S1 Se3 Sn4 (Pm)
functional: rev-vdW-DF2
E_f: -0.5 eV atom⁻¹

Hf5 Nb2 Ti5 (Pm), (1,1) superlattice
functional: PET-OMAD-S (machine-learned potential)
remark: doubtful: it relaxed to a cell whose proportions differ from the given one's by over 8%
shear modulus (VRH average): 26.07 GPa
E_Hill: 72.20 GPa